First-principles data

diamond cubic Si (Fd-3m), Ge on Si's site next to interstitial C, charge -1, spin 1/2, about Cs symmetry, nucleus: Si with 4 Si at 2.32 to 2.36 Å, 3.69 Å from the atom with the most spin, mean of 2 alike by DD-PBE0 on HSE06 geometries → atomic spin population (Voronoi partitioning) 0.026 electrons